Within DFT-HSE06, a S substitutional on O (S(O)) (1-fold site) in Sn3PO4F3 (P1) (1-in-12 replacement) is found to have a unit cell dimension a of 12.40 angstrom, a c-axis length of 4.901 angstrom, an avg. dopant–NN distance of 2.058 angstrom and a per-atom volume change ΔV/V_0 of 5.981 %.
Within DFT-r2SCAN, a Re substitutional on Ru (Re(Ru)) in RuGa2 (Fddd) (1-in-16 replacement) is found to have a unit cell dimension a of 4.721 angstrom, a b-axis lattice constant of 8.193 angstrom, a c-axis length of 8.707 angstrom, an avg. dopant–NN distance (10 neighbors) of 2.662 angstrom and a per-atom volume change ΔV/V_0 of 0.252 %.
Within DFT-r2SCAN, a Cd substitutional on Au (Cd(Au)) (site 2 of 5) in TiAu9 (C2/m) (1-in-27 replacement) is found to have a unit cell dimension a of 9.134 angstrom, a b-axis lattice constant of 4.053 angstrom, a c-axis length of 9.388 angstrom, an avg. dopant–NN distance (12 neighbors) of 2.927 angstrom and a per-atom volume change ΔV/V_0 of 0.347 %.
Within DFT-r2SCAN, ZrTi7N8 (Cmmm) is found to have a unit cell dimension a of 6.059 angstrom, a b-axis lattice constant of 8.567 angstrom and a c-axis length of 6.063 angstrom.
Within DFT-r2SCAN, a Ba substitutional on Sr (Ba(Sr)) (3-fold site) in Sr5As3 (P6_3/mcm) (1-in-20 replacement) is found to have a unit cell dimension a of 9.039 angstrom, a c-axis length of 7.307 angstrom, an avg. dopant–NN distance (3 neighbors) of 3.206 angstrom and a per-atom volume change ΔV/V_0 of 0.879 %.
Within DFT-r2SCAN, a Sc substitutional on Ti (Sc(Ti)) in Mg2TiPd9 (P4/mmm) (1-in-4 replacement) is found to have a unit cell dimension a of 3.925 angstrom, a c-axis length of 11.79 angstrom, an avg. dopant–NN distance (12 neighbors) of 2.786 angstrom and a per-atom volume change ΔV/V_0 of 0.524 %.
Mg2Zn3SSe4 (Cm) was studied in DFT-HSE06, where its unit cell dimension a equals 21.07 angstrom, its b-axis lattice constant equals 4.062 angstrom, its c-axis length equals 5.756 angstrom, its ρ_calc equals 4.151 g/cm^3, its mean NN distance equals 2.446 angstrom and its lattice angle β of the conventional cell equals 105.8 °.
Within DFT-r2SCAN, Hf3Si2 (P4/mbm) is found to have a unit cell dimension a of 7.001 angstrom and a c-axis length of 3.660 angstrom. When it is measured, a = 7 Å (U3Si2 type).
A Sc substitutional on Zr (Sc(Zr)) in Tl2ZrBr6 (R-3) (1-in-4 replacement) was studied in r2SCAN+rVV10, where its unit cell dimension a equals 7.373 angstrom, its c-axis length equals 18.01 angstrom, its avg. dopant–NN distance (6 neighbors) equals 2.626 angstrom and its per-atom volume change ΔV/V_0 equals -1.024 %.
A Hf substitutional on La (Hf(La)) (next to 1 Bi, 2 Ge and 3 Te) in La4GeBiTe2 (P2/m) (1-in-16 replacement) was studied in DFT-PBEsol, where its unit cell dimension a equals 7.765 angstrom, its b-axis lattice constant equals 4.475 angstrom, its c-axis length equals 7.812 angstrom, its avg. dopant–NN distance (6 neighbors) equals 3.008 angstrom and its per-atom volume change ΔV/V_0 equals -2.037 %.
Within DFT-r2SCAN, a Mo substitutional on W (Mo(W)) in WMn4Ru (F-43m) (1-in-4 replacement) is found to have a unit cell dimension a of 6.569 angstrom, an avg. dopant–NN distance (16 neighbors) of 2.756 angstrom and a per-atom volume change ΔV/V_0 of -0.018 %.
Within DFT-HSE06, Cd5SSe2Te2 (Cm) is found to have a unit cell dimension a of 14.66 angstrom, a b-axis lattice constant of 4.433 angstrom, a c-axis length of 10.85 angstrom, a ρ_calc of 5.467 g/cm^3, a mean NN distance of 2.656 angstrom and a lattice angle β of the conventional cell of 119.7 °.